Simulation summary

| Formula | System | Functional | Remark | Result |
|---|---|---|---|---|
| fluorinated monoclinic HfO2(-111), with 18.3 F per nm², after adding 6.1 HF per nm² | one impact of a neutral 50 eV Ar atom, normal incidence, aim point 0.1 Å from the highest-lying Hf, line–atom distances 1.11 Å (F, 1.6 Å above top) and 1.72 Å (F, 1.2 Å above top), 0 K slab | PBEsol on r2SCAN geometries | not checked against measurements; a longer run might end differently; one trajectory, not a mean | net energy change of the relaxed slab plus any departed species at rest, relative to the pristine slab and the free projectile 3.49 eV |
| gas-phase protolysis TaH2(NH2)Cp2 + NH3 → TaH(NH2)2Cp2 + H2 | - | ωB97X-D3(BJ) | - | entropy of reaction at 298 K and 1 bar -31.1 J/(mol K); reaction zero-point energy change ΔE$_{ZPE}$ -15.4 kJ/mol |